DFT results

PBEsol gives randomly placed Mo atoms on Rh sites in Rh (rhodium metal) (Fm-3m, cubic) (5.8 per 100 lattice sites) a d_min(Mo–Mo) of 2.78 angstrom, a minimum Mo–Rh nearest-neighbor distance of 2.58 angstrom and a d_min(Rh–Rh) of 2.62 angstrom.